γ′-Ni3Al [Pm-3m], Fe substituting for Al, 25% Fe | WC | density of states within about 0.4 eV of the Fermi level: 0.842 states/eV per atom | spin polarisation near the Fermi level: -33.46 % | net spin moment of the cell: 7.278 μB | largest spin moment on one atom: 2.862 μB
Mo₄W₂NbTa₂ [C2/m] | DFT-PBEsol | density of states within about 0.4 eV of the Fermi level: 0.480 states/eV per atom
AlB2-type YSi₂, Sn_Y, 1 out of 8 | DFT-HSE06 | density of states within about 0.4 eV of the Fermi level: 0.436 states/eV per atom
Ag6Al [R-3] | revTPSS | density of states within about 0.4 eV of the Fermi level: 0.292 states/eV per atom
AuMnY₂C [P4/mmm], B_C, 1 out of 6 | DFT-r2SCAN | density of states within about 0.4 eV of the Fermi level: 0.501 states/eV per atom | net spin moment of the cell: 0.000 μB | largest spin moment on one atom: 3.187 μB
Cu₄IrNb [F-43m], Cu_Ir⁰, periodic cell with 24 atoms | optB86b-vdW | density of states within about 0.4 eV of the Fermi level: 0.436 states/eV per atom
Al₂CuMo₅ [P-4m2] | DFT-PBEsol | density of states within about 0.4 eV of the Fermi level: 0.627 states/eV per atom
GaMnGe [P4/nmm] | PBEsol+SOC | density of states within about 0.4 eV of the Fermi level: 0.598 states/eV per atom | largest spin moment on one atom: 1.757 μB | largest orbital moment on one atom, in size: 0.021 μB; vs expt.: ordered moment = 1.66 μB (Cu2Sb type, for Mn, M(I) site)
TiAl [Pmma], Zr substituting for Ti (next to 6 Al and 6 Ti), 1 in 16 | DFT-HSE06 | density of states within about 0.4 eV of the Fermi level: 0.707 states/eV per atom
Ni₂ZrSi₂ [I4/mmm], Ga_Ni, 1 out of 10 | DFT-HSE06 | density of states within about 0.4 eV of the Fermi level: 0.316 states/eV per atom
Pt₂Pd₄LaSb [P-4m2] | DFT-r2SCAN | density of states within about 0.4 eV of the Fermi level: 0.350 states/eV per atom | energy of mixing from LaPd6Sb and LaPt6Sb in the P4/mmm structure: -16.88 meV/atom
RhW₃B₃ [Cmcm], S_B (next to 2 B), 1 out of 18 | r2SCAN-L | density of states within about 0.4 eV of the Fermi level: 0.396 states/eV per atom
AgIrRu₆ [P4/mmm], v_Ag⁰, periodic cell with 32 atoms | optPBE-vdW | density of states within about 0.4 eV of the Fermi level: 1.283 states/eV per atom
SnTi₂HfS₈ [P2/m], Hfᵢ⁰, periodic cell with 24 atoms | rev-vdW-DF2 | density of states within about 0.4 eV of the Fermi level: 0.442 states/eV per atom
BiCa₃O₆ [R-3], v_Bi⁰ (site 2 of 2), periodic cell with 40 atoms | DFT-r2SCAN | density of states within about 0.4 eV of the Fermi level: 0.183 states/eV per atom
β′-Mg₉Si₅, Zn_Si (site 2 of 3), 1 out of 10 | DFT-r2SCAN | density of states within about 0.4 eV of the Fermi level: 0.217 states/eV per atom
ScAs [P6₃/mmc], Sn_Sc, 1 out of 16 | DFT-r2SCAN | density of states within about 0.4 eV of the Fermi level: 0.193 states/eV per atom
GaAlTl₁₆ [C2/m] | DFT-PBEsol | density of states within about 0.4 eV of the Fermi level: 0.443 states/eV per atom | energy of mixing from Tl8Al and Tl8Ga in the I4/mmm structure: -0.089 meV/atom
Ta2WS5Se [Cm], N substituting for S (site 3 of 3), 1 in 20 | r2SCAN+SOC | density of states within about 0.4 eV of the Fermi level: 0.430 states/eV per atom
NiIn2Te4 [I-4], Fe substituting for Ni, 1 in 5 | r2SCAN+rVV10 | density of states within about 0.4 eV of the Fermi level: 0.265 states/eV per atom | spin polarisation near the Fermi level: -45.36 % | net spin moment of the cell: 11.9 μB | largest spin moment on one atom: 3.451 μB
Pd2Sn [Pnma], Bi substituting for Sn, 1 in 8 | r2SCAN+D3(BJ)+SOC | density of states within about 0.4 eV of the Fermi level: 0.363 states/eV per atom
SnHfS₃Te [Cm] | TASK | density of states within about 0.4 eV of the Fermi level: 0.040 states/eV per atom
Ti₅Si₃ [I4/mcm], Cᵢ⁰, periodic cell with 32 atoms | DFT-HSE06 | density of states within about 0.4 eV of the Fermi level: 0.667 states/eV per atom
PdSnTeSe3 [P21] | DFT-PBEsol | density of states within about 0.4 eV of the Fermi level: 0.309 states/eV per atom
RhSrGe₂Si [I4mm], v_Rh⁰, periodic cell with 45 atoms | vdW-DF3-opt2 | density of states within about 0.4 eV of the Fermi level: 0.364 states/eV per atom
Y₆Si₂SbTe₃ [P-1], Ge_Si, 1 out of 6 | DFT-r2SCAN | density of states within about 0.4 eV of the Fermi level: 0.230 states/eV per atom
Nb₆Si₅ [C2/c] | vdW-DF-C09 | density of states within about 0.4 eV of the Fermi level: 0.542 states/eV per atom
Ga₆VTi₅ [Immm], Va_Ga⁰ (next to 4 Ga, 6 Ti and 2 V), periodic cell with 36 atoms | r2SCAN+SOC | density of states within about 0.4 eV of the Fermi level: 0.661 states/eV per atom
Mg3Au [P63cm] | DFT-HSE06 | density of states within about 0.4 eV of the Fermi level: 0.267 states/eV per atom
Ga₂Co₄NbTa [P4/mmm] | BEEF-vdW | density of states within about 0.4 eV of the Fermi level: 0.418 states/eV per atom | spin polarisation near the Fermi level: 24.22 % | largest spin moment on one atom: 1.007 μB
Co₃YLa₇ [P3], Y_La⁰ (site 3 of 3), periodic cell with 33 atoms | DFT-r2SCAN | density of states within about 0.4 eV of the Fermi level: 1.018 states/eV per atom
SnCd₄S₃Te₂ [Cm], v_Cd⁰ (site 4 of 4), periodic cell with 30 atoms | r2SCAN+SOC | density of states within about 0.4 eV of the Fermi level: 0.211 states/eV per atom